Computed values

Crystal & Symmetry & Method & Remark & Formation energy from the elements [eV atom⁻¹] \\
\hline
ordered Ba₀.₅Ca₀.₅ZrO₃ & Imm2 & DFT (PBE) & doubtful: it includes the strain energy of another functional's geometry & -3.4 \\